Computed values

the F_O defect in a-In-Ga-Zn-O with a cation ratio of In:Ga:Zn = 4:2:3 was studied in DD-PBE0 (remark: a learned potential made the glass; not checked against measurements; some of the neutral vacancies are shallow in r2SCAN, and may ionise in a larger cell), where its standard deviation over sites of the Fermi level, counted upwards from the conduction band minimum, at which the ion takes two electrons and parts into a neutral O vacancy and a distant ion (charge +1) equals 0.15 eV.
F on O's site in amorphous In-Zn oxide (In:Zn = 5:1) was studied in HSE (remark: a learned potential made the glass; not checked against measurements; the sites that gave a value needn't be typical; some of the neutral vacancies are shallow in r2SCAN, and may ionise in a larger cell), where its standard deviation over sites of the Fermi level, counted upwards from the conduction band minimum, at which the ion takes two electrons and parts into a neutral O vacancy and a distant ion (charge +1) equals 0.42 eV.
Within r²SCAN, Cl on O's site in amorphous In-Zn oxide (In:Zn = 1:3) (remark: a learned potential made the glass; not checked against measurements; some of the neutral vacancies are shallow in r2SCAN, and may ionise in a larger cell) is found to have a standard deviation over sites of the Fermi level, counted upwards from the conduction band minimum, at which the ion takes two electrons and parts into a neutral O vacancy and a distant ion (charge +1) of 0.26 eV.
Cl on O's site in amorphous In-Ga-Zn oxide (In:Ga:Zn = 3:1:1) was studied in DD-PBE0 (remark: a learned potential made the glass; not checked against measurements; some of the neutral vacancies are shallow in r2SCAN, and may ionise in a larger cell), where its standard deviation over sites of the Fermi level, counted upwards from the conduction band minimum, at which the ion takes two electrons and parts into a neutral O vacancy and a distant ion (charge +1) equals 0.37 eV.